DFT results

Task: estimate the r²SCAN+rVV10 result for P63/mmc Ti(0001) on I-42d ZnGeP2(110).
Answer: shortest interfacial contact distance 2.39 Å and dipole-induced potential shift at the interface -0.0789 eV

Q: What does HSE06 with r²SCAN's spin-orbit shift give for PtSeS on MoTe2?
A: The theoretical Eg(MoTe2) is 1.37 eV and the theoretical Eg(PtSeS) is 2.11 eV.